Calculated properties

According to RPBE, a Σ5 (001) coincidence-site-lattice twist boundary decorated with copper in body-centred cubic molybdenum (solute coverage 1.01 atoms/nm²) (remark: the same calculation in r2SCAN missed its lab check) has a lowest segregation energy E_seg,min with respect to the most stable solute site in bulk Mo (negative if bound) of -0.74 eV.